Simulation summary

RPBE-D3(0) on r2SCAN+rVV10 geometries run on one N atom on free-standing monolayer H-phase MoS₂ with a single S → O substitution in the upper S layer (remark: r2SCAN+rVV10 missed the one such barrier measured; the atom probably desorbs more easily than it passes; partly strain, at r2SCAN+rVV10's lattice constant) finished: top-to-bottom penetration barrier from the landing site = 1.87 eV, translocation barrier from the lower-side landing site = 1.85 eV, through-sheet barrier measured from the most strongly bound site = 1.81 eV